First-principles data

a parallel-aligned MoS₂ bilayer undergoing in-plane interlayer translation from AbA BcB to AbA CaC registry (under a vertical pressure of 0.5 GPa, sites lettered from the bottom, anions in capitals) was studied in optB86b-vdW (remark: the same calculation in r2SCAN+rVV10 missed its lab check; sensitive to the choice of valence shells), where its shear domain wall width (Frenkel-Kontorova model) equals 3.59 nm.

a parallel bilayer of WSe2 sliding from AbA BcB to AbA CaC stacking (under a vertical pressure of 4 GPa, sites lettered from the bottom, anions in capitals) was studied in optB86b-vdW (remark: the same calculation in r2SCAN+rVV10 missed its lab check; sensitive to the choice of valence shells), where its shear domain wall width (Frenkel-Kontorova model) equals 2.58 nm.

a parallel bilayer of WS2 sliding from AbA BcB to AbA CaC stacking (at +2% biaxial strain, sites lettered from the bottom, anions in capitals) was studied in LDA (remark: the same calculation in r2SCAN+rVV10 missed its lab check), where its shear domain wall width (Frenkel-Kontorova model) equals 3.65 nm.